Calculated properties

| Crystal | Case | Method | Remark | Infrared band strength per cell for out-of-plane polarisation [km/mol] |
|---|---|---|---|---|
| OH-terminated α-cristobalite SiO2(101) with 4.9 single Si-OH groups per nm² | band of the Si-O stretch of OH bonded to Si (mixed with the motion of the slab's own bonds; 2 modes per cell) at the reacting site before the step O-HfCl3* + NH3 → O-HfCl2(NH2)* + HCl (earlier: HfCl4 binds at O-H and loses Cl as HCl), lateral cell size 1.6 nm² | r²SCAN+rVV10 | not checked against measurements | 15 |